{"formula": "strontium orthovanadate", "sg": "R-3m", "xc": "G0W0 with the Bethe-Salpeter equation (from r2SCAN)", "lowest G₀W₀-BSE excitation energy at Q = 0 [eV]": 4.23, "calculated excitonic binding energy entering the optical bandgap [eV]": 2.10}
{"formula": "Zn4B6O13", "sg": "I-43m", "xc": "G0W0 with the Bethe-Salpeter equation (from r2SCAN)", "lowest G₀W₀-BSE excitation energy at Q = 0 [eV]": 6.00, "calculated excitonic binding energy entering the optical bandgap [eV]": 0.75}
{"formula": "NbAlMg2O6", "sg": "R3", "xc": "G0W0 with the Bethe-Salpeter equation (from r2SCAN)", "lowest G₀W₀-BSE excitation energy at Q = 0 [eV]": 4.97, "calculated excitonic binding energy entering the optical bandgap [eV]": 1.38}
{"formula": "Nb2HgSrO7", "sg": "Imma", "xc": "G0W0 with the Bethe-Salpeter equation (from r2SCAN)", "lowest G₀W₀-BSE excitation energy at Q = 0 [eV]": 3.58, "calculated excitonic binding energy entering the optical bandgap [eV]": 0.28}